Computed values

According to PBEsol+DMFT, a neutral S-site vacancy (VS) (site 4 of 6) in trigonal TiSn3S6Se2 (space group P3m1, No. 156) (36-site supercell) has a long-time d-shell moment in the paramagnet (maximum over sites) of 0.396 μ_B and a maximum short-time (τ = 0) d-shell moment of 1.487 μ_B.

At the PBEsol+DMFT level, tetragonal Sr3Ag2Fe2O5S2 (space group I4/mmm, No. 139) (remark: not the ground state) shows a long-time d-shell moment in the paramagnet (maximum over sites) of 4.634 μ_B and a maximum short-time (τ = 0) d-shell moment of 4.668 μ_B.

At the PBEsol+DMFT level, VMoNi12InGa (space group I4mm) shows a long-time d-shell moment in the paramagnet (maximum over sites) of 0.325 μ_B, a maximum short-time (τ = 0) d-shell moment of 1.904 μ_B and a quasiparticle mass enhancement factor m*/mb of 1.395.

At the PBEsol+DMFT level, trigonal La3CrAl3Ge2 (space group P31m, No. 157) shows a long-time d-shell moment in the paramagnet (maximum over sites) of 3.258 μ_B and a maximum short-time (τ = 0) d-shell moment of 3.539 μ_B.

At the PBEsol+DMFT level, a Cr-on-In substitution (CrIn) in orthorhombic InS (space group Pnnm, No. 58) (1 out of 16) shows a long-time d-shell moment in the paramagnet (maximum over sites) of 3.153 μ_B and a maximum short-time (τ = 0) d-shell moment of 3.367 μ_B.

At the PBEsol+DMFT level, monoclinic Sr2CuP2O8 (space group C2/m, No. 12) (remark: not the ground state) shows a long-time d-shell moment in the paramagnet (maximum over sites) of 0.856 μ_B and a maximum short-time (τ = 0) d-shell moment of 0.936 μ_B.

At the PBEsol+DMFT level, a neutral W-on-Mn antisite defect (WMn) (8-fold site) in tetragonal Ti2WMn3 (space group P4/mmm, No. 123) (24-site supercell) shows a long-time d-shell moment in the paramagnet (maximum over sites) of 0.685 μ_B and a maximum short-time (τ = 0) d-shell moment of 2.080 μ_B.

At the PBEsol+DMFT level, the (110) surface of orthorhombic MoPt3 (space group Pmmm, No. 47) (4.5-Å-thick slab) shows a long-time d-shell moment in the paramagnet (maximum over sites) of 0.166 μ_B, a maximum short-time (τ = 0) d-shell moment of 1.814 μ_B and a quasiparticle mass enhancement factor m*/mb of 1.062.

At the PBEsol+DMFT level, Ta5Nb3C2N2 (space group P3m1) shows a long-time d-shell moment in the paramagnet (maximum over sites) of 0.050 μ_B and a maximum short-time (τ = 0) d-shell moment of 1.689 μ_B.

According to PBEsol+DMFT, Mn4Fe3NiGe4 (space group Imm2) has a long-time d-shell moment in the paramagnet (maximum over sites) of 2.676 μ_B and a maximum short-time (τ = 0) d-shell moment of 3.038 μ_B.

At the PBEsol+DMFT level, a freestanding sheet of monoclinic NbWMoSe6 (space group Cm, No. 8) (1 monolayer) shows a long-time d-shell moment in the paramagnet (maximum over sites) of 0.261 μ_B, a maximum short-time (τ = 0) d-shell moment of 1.706 μ_B and a quasiparticle mass enhancement factor m*/mb of 1.121.

According to PBEsol+DMFT, a neutral Hf-site vacancy (VHf) in rhombohedral Hf2MnCo3 (space group R-3m, No. 166) (24-site supercell) has a long-time d-shell moment in the paramagnet (maximum over sites) of 2.115 μ_B and a maximum short-time (τ = 0) d-shell moment of 2.749 μ_B.

According to PBEsol+DMFT, a Ba-on-La substitution (BaLa) in orthorhombic LaFeO3 (space group Pnma, No. 62) (1 out of 8) has a long-time d-shell moment in the paramagnet (maximum over sites) of 4.545 μ_B and a maximum short-time (τ = 0) d-shell moment of 4.591 μ_B.

At the PBEsol+DMFT level, cubic Ir7Ni (space group Fm-3m, No. 225) shows a long-time d-shell moment in the paramagnet (maximum over sites) of 0.319 μ_B and a maximum short-time (τ = 0) d-shell moment of 1.036 μ_B.

At the PBEsol+DMFT level, a P-on-C substitution (P_C) (site 4 of 4) in rhombohedral Ta5V2C7 (space group R-3m, No. 166) (14.3% P substitution) shows a long-time d-shell moment in the paramagnet (maximum over sites) of 0.291 μ_B and a maximum short-time (τ = 0) d-shell moment of 1.831 μ_B.

At the PBEsol+DMFT level, a neutral B-on-Mn antisite defect (BMn) in tetragonal Mg2MnIr5B2 (space group P4/mbm, No. 127) (40-site supercell) (remark: not the ground state) shows a long-time d-shell moment in the paramagnet (maximum over sites) of 3.338 μ_B and a maximum short-time (τ = 0) d-shell moment of 3.549 μ_B.